{"formula": "orthorhombic lanthanum scandium oxide (001)", "sg": "No. 62", "case": "5.7 Å slab", "xc": "DFT-PBE", "CBM depth below vacuum [eV]": 2.03}
{"formula": "AlGaAs2", "sg": "P4/mmm", "xc": "DFT-PBE", "V/N [Å^3/atom]": 19.1}